Calculated properties

Task: estimate the r2SCAN meta-GGA result for As_Ga at the Ga core of the Lomer edge dislocation in GaAs [F-43m] (Burgers vector 1/2⟨110⟩, line along ⟨110⟩, glide plane (001), core structure: 5/7 ring, one defect per 16.0 Å of line) (remark: this method missed its lab check in Si; includes the potential of a charged line, which depends on the cell; the crystal between the cell's cores is strongly sheared).
Answer: binding energy to the dislocation (positive if they attract, charge +2) 2.10 eV

Task: estimate the PBEsol ΔSCF on r2SCAN+rVV10 geometries result for a C atom (in C2H6Al; bonded to 3 H and Al; one of 2 alike) of the adsorbed product of the step AlMe3 → AlMe2* + Me* on clean Ag(111) surface (0.87 nm⁻² coverage) (remark: its lab check passed, but had no case like this; the product may have lower forms).
Answer: core-level C 1s binding energy (from the Fermi level, calibrated to one measured line) 283.25 eV

Q: What does optB88-vdW//rev-vdW-DF2 give for the reaction Ni(EtCp)2* → Ni(cyclo[C(CHCH3)CHCHCHCH])(EtCp)* + H* on Ni/Si-terminated NiSi(010) (axes b < a < c) (remark: the same calculation in rev-vdW-DF2 missed its lab check)?
A: The activation barrier from the adsorbed reactant is 0.80 eV and the energy of the transition state relative to the gas-phase reactant is -1.63 eV.

Q: What does r2SCAN with a full core hole give for an O atom (of a hydroxyl; neighbours Zn at 1.97 Å (which has 5 O), Zn at 2.05 Å (5 O), Zn at 2.09 Å (5 O); H at 0.969 Å; 0.97 Å from the defect) at interstitial H (charge +1; as a hydroxyl; nearest metals Zn at 2.4 Å, Zn at 2.5 Å, Zn at 2.5 Å, Zn at 2.6 Å and Zn at 2.6 Å) in amorphous oxide of In and Zn in the atomic ratio 1:5 (1 eV broadening, energies calibrated against the measured ZnO peak) (remark: not checked against measurements; a learned potential made the glass; includes a lasting rearrangement of the glass)?
A: The peak cross-section of the O K-edge absorption (the only peak) is 1.43 Mb.

Task: estimate the r2SCAN meta-GGA result for a Ga atom (bonded to 4 O; 3.29 Å from the defect) at interstitial H (charge +1; as a hydroxyl; nearest metals Ga at 2.4 Å, In at 2.6 Å, Ga at 2.7 Å, Zn at 2.9 Å and Ga at 3.2 Å) in non-crystalline In–Ga–Zn oxide with [In]:[Ga]:[Zn] = 1:3:2 (remark: such values missed their lab check; a learned potential made the glass).
Answer: quadrupole coupling C_Q of ⁷¹Ga 13.3 MHz and field-gradient asymmetry η 0.55

Task: estimate the r2SCAN meta-GGA result for h-BN-like ZnO with 8.33% Be substitution on the cation sublattice, layers constrained to be planar (epitaxial constraint: wurtzite-phase (0001), biaxial strain -1%, single quasirandom configuration, Zn44Be4O48) (remark: not checked against measurements).
Answer: energy relative to the wurtzite film 281.6 meV per formula unit

Q: What does PBEsol with a finer k-mesh on r2SCAN+rVV10 geometries give for a short-circuited Ru(0001)/HfO2(111)/Ru(0001) capacitor with a polar Pca2_1 film (6 cation planes thick, hcp Ru strained to fit the film, abrupt single-domain model, polarization counted from cubic fluorite, with 1/2 O added and 1/2 H added for each outermost cation at its top interface) (remark: not checked against measurements)?
A: The energy difference between the polarities (polarized up minus down) is -0.25 J/m².

Task: estimate the r2SCAN+rVV10 result for the ligand transfer F* + Al(C2H5)3 → C2H5* + AlF(C2H5)2, which hands C2H5 to a top Al atom (originally bonded to 4 F and 2 O) on amorphous AlOF (a-AlOF) (A = 1.39 nm² per surface cell) (remark: one site of one small amorphous model; the saddle may be that of another motion; the starting site has a lower form).
Answer: zero-point correction to the activation barrier (from the adsorbed state) 0.03 eV and zero-point correction to the transition-state energy (relative to the separated reactants) 0.06 eV

Q: What does harmonic transition-state theory on RPBE//rev-vdW-DF2 give for CH3CH2OH* → CH3CHOH* + H* on Ru(0001) precovered with 1.3 cod nm⁻² (1.59 nm² cell, cod: 1,5-cyclooctadiene) (remark: the reactant is unbound in this method, so this means little)?
A: The log10 of the forward rate constant in s⁻¹ (200 °C) is 3.7, the log10 of the forward rate constant in s⁻¹ (300 °C) is 5.2 and the log10 of the forward rate constant in s⁻¹ (400 °C) is 6.3.

Task: estimate the DD-PBE0 on HSE06 geometries result for a complex of substitutional Zn and a Na interstitial in c-Si (q = 0, S = 1/2, approximate Cs symmetry) (remark: probably depends on the cell's size).
Answer: net spin on all the Na atoms 0.02 electrons, net spin on all the Si atoms 0.90 electrons and net spin on all the Zn atoms 0.08 electrons

Q: What does harmonic transition-state theory on r2SCAN+rVV10//rev-vdW-DF2 give for BF3* dissociation to BF2* + F* at the (111) surface of platinum (remark: the same calculation in rev-vdW-DF2 missed its lab check on barriers)?
A: The log10 of the forward rate constant in s⁻¹ (200 °C) is -1.7, the log10 of the forward rate constant in s⁻¹ (300 °C) is 0.6, the log10 of the forward rate constant in s⁻¹ (400 °C) is 2.2, the log10 of the backward rate constant in s⁻¹ (300 °C, per site at unit coverages) is 11.1 and the log10 of the reaction probability per collision from the gas (300 °C) is -11.3.

Task: estimate the r2SCAN+rVV10 result for single Ca atom on freestanding GaS monolayer with one S vacancy in the top S layer (at the energy maximum along the penetration reaction coordinate).
Answer: deformation energy of the sheet 3.87 eV

Task: estimate the RPBE at r2SCAN's lattice result for C on Si's site next to a vacancy of Si in 4H-SiC [P63mc] (4H polytype, charge -2, Cs symmetry, local vibrational mode: the 2nd highest of 4 found about its light atoms, mostly of atoms other than the defect's C, in a phonon gap) (remark: its lab check passed, but had no case like this; the ground state's spin is unsure; further local modes may be missing).
Answer: harmonic wavenumber 697 cm-1

Task: estimate the CCSD(T)//ωB97X-D3(BJ) result for the gas-phase dissociation LaCl3(OMe2) → LaCl3 + Me2O (remark: not checked against measurements).
Answer: bond dissociation energy at 0 K 1.25 eV

Q: What does RPBE + Boltzmann transport give for MoCo2B4 [Immm] (remark: the same calculation in r2SCAN missed its lab check)?
A: The phonon-limited resistivity at 373 K (along a) is 15.9 μΩ cm, the phonon-limited resistivity at 373 K (along b) is 13.7 μΩ cm, the phonon-limited resistivity at 373 K (along c) is 21.6 μΩ cm and the phonon-limited resistivity at 373 K (averaged over directions) is 16.5 μΩ cm.

Q: What does binary-encounter-Bethe (BEB) theory on G0W0 levels//ωB97X-D3(BJ) give for gaseous Sn(tBu)(NMe2)2 (name: (tert-butyl)bis(dimethylamido)tin) (remark: not checked against measurements)?
A: The total electron-impact ionization cross section at 50 eV is 33.3 Å², the total electron-impact ionization cross section at 70 eV is 34.6 Å², the total electron-impact ionization cross section at 100 eV is 33.2 Å², the total electron-impact ionization cross section at 200 eV is 25.8 Å², the total electron-impact ionization cross section at 500 eV is 14.9 Å² and the total electron-impact ionization cross section at 1000 eV is 8.95 Å².

Task: estimate the r2SCAN meta-GGA result for m-ZrO2 (space group P21/c) with substitutional Sc at 6.25% of cation sites and Cl at 3.12% of anion sites (cell and ions relaxed to zero stress, single Zr30Sc2O62Cl2 SQS cell).
Answer: mean static permittivity (at fixed strain) 20.8, lowest principal static permittivity (at fixed strain) 17.3, middle principal static permittivity (at fixed strain) 22.0 and highest principal static permittivity (at fixed strain) 23.1

Q: What does ωB97M-V/SMD//B3LYP-D4 give for the hydrolysis of the Si–O bond of Si(OH)3-OH in aqueous solution (extra explicit H2O: 2, medium: pure water, mechanism: associative) (remark: this method missed its lab check; the change with temperature is unreliable)?
A: The Gibbs energy barrier at 80 °C (largest rise from the reactants or any minimum reached first) is 108.7 kJ/mol, the log10 of the Eyring rate per bond in s⁻¹ (80 °C, in pure water) is -3.2, the Gibbs energy barrier at 160 °C (largest rise from the reactants or any minimum reached first) is 124.4 kJ/mol and the log10 of the Eyring rate per bond in s⁻¹ (160 °C, in pure water) is -2.0.

Q: What does r2SCAN meta-GGA give for a complex of substitutional Al and substitutional N in diamond-cubic Ge (at the measured lattice, charge 0, C3v symmetry, local vibrational mode: the 3rd highest of 4, shared by the defect's N and Al, 2-fold degenerate)?
A: The isotope shift of the harmonic wavenumber (¹⁵N in place of ¹⁴N at the defect's N) is -1.6 cm-1.

Task: estimate the r2SCAN meta-GGA result for Ge diffusion along the coincidence interface of Cu(111) with Ti-terminated TiN(111) (matched at 4:3 surface cells, rotated by 30°, TiN strained by -2.4% and -2.4%) (remark: this method missed its lab check; an idealized interface).
Answer: energy of the substitutional Ge above the most stable state of Ge there 0.00 eV, energy of the pair of substitutional Ge and a vacancy on Cu sites above the most stable state of Ge there 0.62 eV and energy of the Ge interstitial or interstitialcy above the most stable state of Ge there 0.93 eV

Q: What does CCSD(T)//ωB97X-D3(BJ) give for the insertion reaction Si(CH3)4 + SiF2 → CH3Si(CH3)2SiF2CH3 in the gas phase (remark: the same calculation in ωB97M-V missed its lab check on activation energies)?
A: The activation enthalpy at 298 K (from separated reactants, singlet path) is 139.7 kJ/mol.

Q: What does RPBE give for diffusion of the pair of substitutional Mo and a vacancy on Ti sites along the (011) twin boundary in C54 TiSi2 (with a the shortest axis and c the longest) (remark: not checked against measurements)?
A: The migration barrier (along [01-1]) is 4.13 eV.

Q: What does harmonic transition-state theory on RPBE//rev-vdW-DF2 give for SiH4(ad) → SiH3(ad) + H(ad) on RuSi(110) (CsCl prototype, Ru/Si-terminated) with Ru precoverage 16.5 nm⁻² (lateral cell area: 0.97 nm²) (remark: the program warned about an electronic state; no saddle, as the path falls straight to the products; may be too fast, as any rise to the separated fragments isn't counted; a reactant or product has no intact minimum; further bonds break past the saddle)?
A: The log10 of the backward rate constant in s⁻¹ (300 °C, per site at unit coverages) is 11.3.

Q: What does LC-ωPBE-D3(BJ)/SMD//B3LYP-D4 with no outer waters give for the aqueous conversion of [Pb(C3H4N2)2(H2O)2]²⁺ (distorted seesaw, singlet, ligand bound by 2 ring N, protonated at ring N ×2) to [Pb(C3H4N2)2(H2O)]²⁺ (trigonal pyramidal, singlet, ligand bound by 2 ring N, protonated at ring N ×2) (balanced by liquid water; ligand, in any protonation state: imidazole) (remark: not checked against measurements)?
A: The standard Gibbs energy change at 25 °C is -4.5 kJ/mol.